First-principles data

DFT (PBE) run on Rb2IrF6 [P-3m1], neutral fluorine vacancy, cell size N_atoms = 27 finished: average nearest-neighbor outward relaxation at the defect site = 0.026 Å, max. displacement of host atoms = 0.463 Å
DFT (PBEsol) run on Hf2Zr2MoC5 [R-3m], neutral hafnium vacancy, cell size N_atoms = 30 finished: average nearest-neighbor outward relaxation at the defect site = 0.073 Å, max. displacement of host atoms = 0.236 Å
DFT (PBEsol) run on GaAlO3 [Cm], neutral oxygen vacancy (next to 3 Al), cell size N_atoms = 30 finished: average nearest-neighbor outward relaxation at the defect site = -0.019 Å, max. displacement of host atoms = 0.191 Å
DFT (PBEsol) run on CuPt-ordered InGaAs2 [R3m], neutral Ga-on-As antisite (next to 1 Ga and 3 In), 28-atom cell finished: average nearest-neighbor outward relaxation at the defect site = -0.022 Å, max. displacement of host atoms = 0.108 Å
DFT (PBEsol) run on Hf2TiVO8 [Pm], neutral oxygen vacancy (site 1 of 8), cell size N_atoms = 24 finished: average nearest-neighbor outward relaxation at the defect site = 0.023 Å, max. displacement of host atoms = 0.374 Å
DFT (PBE) run on Rb2WCl6 [Fm-3m], neutral chlorine vacancy, cell size N_atoms = 36 finished: average nearest-neighbor outward relaxation at the defect site = 0.279 Å, max. displacement of host atoms = 0.279 Å
DFT-LDA run on Cd4Te3Se [R3m], neutral cadmium vacancy (site 2 of 2), biaxial ε_∥ = -3% on (111), 32 atoms/cell finished: average nearest-neighbor outward relaxation at the defect site = -0.384 Å, max. displacement of host atoms = 0.467 Å
PBE+D3(BJ) run on InGaS2 [P-6m2], neutral indium antisite on the gallium site, cell size N_atoms = 32 finished: average nearest-neighbor outward relaxation at the defect site = 0.136 Å, max. displacement of host atoms = 0.160 Å
DFT (PBEsol) run on SnSi11 [P-4m2], neutral tin antisite on the silicon site (site 1 of 6), cell size N_atoms = 24 finished: average nearest-neighbor outward relaxation at the defect site = 0.166 Å, max. displacement of host atoms = 0.172 Å
DFT-LDA run on FeSi-type ruthenium monosilicide [P213], neutral silicon vacancy, cell size N_atoms = 32 finished: average nearest-neighbor outward relaxation at the defect site = -0.042 Å, max. displacement of host atoms = 0.106 Å
DFT (PBE) run on NiAg2Al3 [P4/mmm], neutral aluminum antisite on the nickel site, cell size N_atoms = 24 finished: average nearest-neighbor outward relaxation at the defect site = 0.112 Å, max. displacement of host atoms = 0.114 Å
DFT (PBEsol) run on VSiC2 [P63mc], neutral carbon vacancy (next to 3 Si and 1 V), cell size N_atoms = 32 finished: average nearest-neighbor outward relaxation at the defect site = -0.144 Å, max. displacement of host atoms = 0.300 Å
r2SCAN meta-GGA run on copper chromium disulfide (CuCrS2) [R3m], neutral copper vacancy, cell size N_atoms = 28 finished: average nearest-neighbor outward relaxation at the defect site = 0.012 Å, max. displacement of host atoms = 0.107 Å
DFT (PBEsol) run on HfZr3O8 [Amm2], neutral hafnium antisite on the zirconium site (site 1 of 2), cell size N_atoms = 24 finished: average nearest-neighbor outward relaxation at the defect site = -0.019 Å, max. displacement of host atoms = 0.020 Å
DFT (PBEsol) run on C15 CaIr2 [Fd-3m], neutral Ir-on-Ca antisite, 24-atom cell finished: average nearest-neighbor outward relaxation at the defect site = -0.086 Å, max. displacement of host atoms = 0.200 Å
DFT (PBE) run on germanium(IV) oxide (GeO2) [I41/amd], neutral oxygen vacancy, cell size N_atoms = 30 finished: average nearest-neighbor outward relaxation at the defect site = 0.044 Å, max. displacement of host atoms = 0.195 Å